Within PBEsol, the band of the Si-O stretch of O bonded to Hf and Si (mixed with the C-C stretch of CH3 bonded to C; the higher in wavenumber of 2 such; 2 modes per cell) at the reacting site after the step O-H* + (O)2Hf(NEtMe)2* → (O)3Hf(NEtMe)* + HNEtMe (earlier: Hf(NEtMe)4 binds at O-H and loses NEtMe as HNEtMe, then the grafted group loses NEtMe as HNEtMe to another O-H) on OH-terminated amorphous SiO₂ (4.1 OH nm⁻²) (1.5 nm² cell) (remark: not checked against measurements; one small patch, and a learned potential made the glass; the product may have lower forms) is found to have an infrared intensity (per cell, field normal to the surface) of 250 km/mol.